Calculated properties

According to r2SCAN+rVV10 on r2SCAN geometries, cleavage along a (100) plane decorated with C interstitials in NTi (Fm$\bar{3}$m) (2.79 C/nm² (1 per 4 in-plane primitive cells), charge-neutral cell, cleaved between planes 2.12 Å apart, Ti and N in the outermost layer of both faces) (remark: not checked against measurements; on the face the guest exchanges with a host atom) has a change in the relaxed work of separation per C atom (its segregation energy from the crystal to the new surface, negative if it embrittles) of -3.86 eV, a relative change in the relaxed work of separation (from the pure crystal's) of -48.2 % and a relaxed work of separation (both faces together) of 1.852 J/m².